Simulation summary

formula	symmetry	system	method	remark	result
K2TeBr3Cl3	Cm, no. 8	on the lattice of Rb2TeBr3Cl3	GGA-PBEsol	without LO-TO splitting	ω_max(Γ) 256 cm-1
Pb3Zn3Se5Te	P3m1, no. 156	-	HSE	-	computed energy band gap 1.19 eV